Calculated properties

junction between ZnSSe (93.75% Se) and ZnSeTe (12.5% Te) on a (001) GaAs substrate; HSE06 + SOC; electron barrier from the first layer into the second: 0.010 eV; hole barrier from the first layer into the second: -0.279 eV; calculated first layer's gap: 2.340 eV; calculated second layer's gap: 2.072 eV